Calculations on a surface Ir atom (bonded to 9 Ir, and to N of the adsorbate; 0.1 Å above the adsorbate-free surface's top heavy atom; one of 2 alike) beside intact adsorbed N2H4 on pristine iridium (111) substrate (coverage 0.98 per nm²) with r²SCAN ΔSCF on r²SCAN+rVV10 geometries yield a BE(Ir 4f7/2) relative to the Fermi edge with single-line experimental calibration of 60.72 eV, an Ir 4f7/2 chemical shift referenced to the substrate's own Ir 4f7/2 line of -0.09 eV, an Ir 4f7/2 initial-state shift vs. the substrate line of -0.19 eV and a final-state (screening) contribution to the Ir 4f7/2 binding energy shift from the substrate line of 0.10 eV.